Task: estimate the transition-state theory on optB88-vdW//r²SCAN+rVV10 (no better than guessing on published processes) result for the initial uptake of MoOCl4 with no inhibitor on bare cubic TaN(100), distorted versus amorphous SiO2 with 4.1 OH per nm² (precursor at 10 Pa) (remark: r2SCAN+rVV10 missed its lab check on sticking probabilities; first steps on ideal surfaces, not a film's selectivity; one patch of a glass that a learned potential made; the slab has a lower form; this approach missed its lab check on selectivity; uptake on TaN(100) may be too high).
Answer: log10 of the uptake rate on TaN(100) over that on SiO2 (250 °C) 1.1, log10 of the uptake rate on TaN(100) over that on SiO2 (400 °C) 1.9 and log10 of the uptake rate on TaN(100) over that on SiO2 (550 °C) 2.4